DFT results

| crystal | case | theory | remark | result |
|---|---|---|---|---|
| Heusler Co2MnSn (110)/cubic AlAs (110) | - | r²SCAN+rVV10 | - | shortest nearest-neighbor distance across the interface 2.34 angstrom; dipole-induced potential shift at the interface 0.34 eV |
| Ni2Si in contact with GaP (100) | - | r2SCAN | - | interfacial energy per unit area (γ_int) 1.39 J m⁻² |
| P4/nmm ZrSiSe(001) on Fm-3m Th(100) | - | r²SCAN+rVV10 | - | work per unit area to separate the interface into two free surfaces 1.89 J m⁻²; shortest nearest-neighbor distance across the interface 3.02 angstrom; work function of ZrSiSe minus that of Th 1.32 eV |
| C in place of Si at the interface of TiSi(001) on Si(111) | 1.95×10¹⁴ per cm² | HSE06 | another sort of site lies lower; the contact is strongly strained; a lone dopant may differ; an idealized interface; the same calculation in r2SCAN failed its lab check | total energy with the impurity replacing Si in the interior of Si minus that with it at the main interface site 0.96 eV; energy change on moving the impurity from the main interface site to a substitutional site in the third atomic layer of Si 0.81 eV; energy with respect to the main interfacial site when replacing silicon in the first atomic layer of TiSi 0.00 eV; relative energy (Si site in bulk-like TiSi vs. main interface site) 1.73 eV |
| a-Si0.9Lu0.1O1.95/Si | - | r2SCAN | a learned potential made the glass; this method failed its lab check | insulator density 2.754 g cm⁻³; relative permittivity of the insulating film at optical frequencies 2.205 |
| R-3m KLaS2(10-11) on P4bm Ba2TiSi2O8(100) | - | r²SCAN+rVV10 with HSE06 band edges | - | barrier height for holes going from KLaS2 to Ba2TiSi2O8 2.46 eV; barrier height for electrons going from Ba2TiSi2O8 to KLaS2 0.04 eV |
| tetragonal InGaSb2 (100) [zincblende (110)]/cubic C (110) | - | r²SCAN+rVV10 | - | shortest nearest-neighbor distance across the interface 1.99 angstrom |
| film of monoclinic ZnSiO3 (110) on trigonal HfS2 (0001) | - | r²SCAN+rVV10 with HSE06 band edges | - | barrier height for holes going from ZnSiO3 to HfS2 -2.28 eV; barrier height for electrons going from HfS2 to ZnSiO3 1.43 eV |
| Nb3W/a-ZrO2 | - | r2SCAN | a learned potential made the glass | work function of the separated electrode 3.908 eV; ideal work of separation with unrelaxed surfaces 3.427 J m⁻² |
| cubic LuRh2 (100)/M'-GdTaO4 (001) Schottky contact | - | r²SCAN+rVV10 with HSE06 band edges | this method failed a lab check: a barrier's change between two metals on one substrate; 4f levels left out | electron Schottky barrier 1.77 eV; hole Schottky barrier 3.83 eV |
| HfSn in contact with 4H-SiC (0001) | - | r²SCAN with HSE06 band edges | this method failed its lab check | electron Schottky barrier 0.96 eV; hole Schottky barrier 2.18 eV |
| B in place of Si at the interface of PtSi(001) on Si(001) | 0.84×10¹⁴ per cm² | r2SCAN | another sort of site lies lower; an idealized interface; this method failed its lab check | relative energy (Si site in bulk-like PtSi vs. main interface site) 1.01 eV |